First-principles data

crystal	case	functional	remark	mean Born dynamical charge of potassium in the a direction [e]	mean potassium dynamical effective charge along the b axis [e]	mean potassium Born dynamical charge along c [e]	mean Born dynamical charge of niobium in the a direction [e]	mean niobium dynamical effective charge along the b axis [e]	mean niobium Born dynamical charge along c [e]
perovskite KNbO3	(110) film at +2% biaxial strain, space group Cm, pseudocubic axes a ≤ b	PBEsol on r²SCAN+rVV10 geometries	not checked against measurements; functionals give different space groups; one mode may be slightly unstable	1.16	1.16	1.18	7.83	7.83	6.98